Computed values

formula & space group & case & method & remark & surface formation energy [J/m2] \\
\hline
CuTiB & No. 63 & (001) face, 4.5 Å film & DFT-HSE06 & doubtful: it includes the strain energy of another functional's geometry & 2.87 \\
RhY2Si2 & No. 12 & (010) face, 8.3 Å film & DFT-HSE06 & doubtful: it includes the strain energy of another functional's geometry & 1.78 \\
Ni2SeTe2 & No. 2 & (001) face, 9.9 Å film & r2SCAN+rVV10 & doubtful: it includes the strain energy of another functional's geometry & 0.22 \\
TiTl2LiCl6 & No. 164 & (10-10) face, 17.8 Å film & DFT (LDA) & doubtful: it includes the strain energy of another functional's geometry & 0.11 \\
AlIrLu & No. 189 & (10-10) face, 12.0 Å film & DFT-HSE06 & doubtful: it includes the strain energy of another functional's geometry & 1.69 \\
Tl3Ca & No. 221 & (111) face, 22.0 Å film & DFT-PBEsol & doubtful & 0.47 \\
Mg3TiRh4 & R-3m & (11-20) surface, 10.9 Å film & DFT-r2SCAN & - & 1.83 \\
Cu2GeO3 & No. 9 & (010) face, 5.3 Å film & DFT-HSE06 & - & 0.81 \\